Computed values

Q: What does r2SCAN give for Li10Au3Ge3Te2 (R3m)?
A: The formation energy is -0.67 eV per atom.